HgGa4Sb4Te [R3m], Co on Ga's site, site 3a at 0 0 0.2, in the growth that favours it most by r2SCAN+rVV10 with HSE06 band edges (remark: further charges may be stable) → energy of formation for net charge -1 with the electron chemical potential at the VBM 1.76 eV, energy of formation for net charge -2 with the electron chemical potential at the VBM 2.49 eV
monoclinic BBiS4Sn [P2_1, no. 4], Sb_Sn center, growth conditions giving the lowest defect formation energy by r2SCAN+rVV10 with HSE06 band edges → energy of formation for net charge +1 with the electron chemical potential at the VBM -0.61 eV, energy of formation for net charge -1 with the electron chemical potential at the VBM 2.37 eV